Simulation summary

monoclinic NiCoGeSi (P2_1/m), (001)-oriented surface, slab thickness = 5.9 Å; PET-OMat-S (machine-learned potential); surface energy 1.39 J/m2
Hf3SSe5 (Cm), sheet, 1 layer; HSE06@PBE; computed band gap E_g 1.38 eV
tetragonal Al2CuNi (P4/mmm), (110)-oriented surface, slab thickness = 6.2 Å; PBE; mean nearest-neighbor separation 2.497 Å; slab thickness between the outermost nuclei 4.281 Å; shortest nearest-neighbor distance 2.416 Å
rhombohedral Hf3Si3N8 (R3), S at the N position (next to 3 Si), site fraction 1/16; PBEsol; computed widest band gap in the vicinity of the Fermi level 2.282 eV; computed HOMO-LUMO energy gap ΔE_HL 0.000 eV
β-Si3N4 (P63/m), In substituting for Si, 1 in 12; PW91; computed widest band gap in the vicinity of the Fermi level 3.941 eV; computed HOMO-LUMO energy gap ΔE_HL 0.000 eV; vs measured: undoped Si3N4 (amorphous): band gap 5.0 eV (298 K)
alpha-SnO (P4/nmm), In substituting for Sn, 1 in 16; rev-vdW-DF2; density of electronic states g(E) within roughly 0.4 eV on either side of the Fermi level 0.095 states/eV per atom
Al2SbBi (P-4m2), neutral Al-on-Bi antisite, 32-atom cell, from the pure elements; RPBE (remark: doubtful: it includes the strain energy of another functional's geometry); E_form 1.13 eV
rock-salt TiC (Fm-3m), (110) surface, 7.7 Å film; PBE; mean nearest-neighbor separation 2.112 Å; slab thickness between the outermost nuclei 6.135 Å; shortest nearest-neighbor distance 2.044 Å
wurtzite InSb, (10-10)-oriented surface, slab thickness = 15.9 Å; PBEsol; mean nearest-neighbor separation 2.803 Å; slab thickness between the outermost nuclei 13.91 Å; shortest nearest-neighbor distance 2.750 Å
orthorhombic InPt2As (Pmn2_1); MACE-MPA-0 (machine-learned potential); lowest q = 0 optical phonon frequency ν_opt (minus sign if imaginary) 47.57 1/cm
trigonal GeSiCSn (P3m1), (11-20)-oriented surface, slab thickness = 7.4 Å; PBE+D3(BJ); ionization energy 4.53 eV
tetragonal Mg3Li2As2Se (P4/mmm), P at the Se position, site fraction 1/4; PBE+D3(BJ) (remark: doubtful: it includes the strain energy of another functional's geometry); energy of substitution 1.54 eV
rhombohedral ordered AlAs0.5Sb0.5 (R3m), neutral Al vacancy (next to 3 As and 1 Sb), in-plane biaxial strain of +1.5%, (0001) orientation (pseudocubic {111}), 52-atom simulation cell, elemental phases as reference; PET-OMAD-S (machine-learned potential); E_form 2.86 eV
trigonal CrNbN2 (P3m1); r2SCAN; lattice constant a 3.154 Å; cell length c 5.541 Å; calculated density 6.014 g/cm³; mean nearest-neighbor separation 1.938 Å; mean Nb–neighbor distance (4 nearest neighbors) 2.082 Å
chalcopyrite AgGaS2 (I-42d), (110) surface, 4.0 Å film; HSE06@PBE; ionization energy 7.06 eV
rhombohedral GeSb2S2Te2 (R3m), 2D sheet, 1-layer-thick film; rev-vdW-DF2 (remark: doubtful); ionization energy 4.48 eV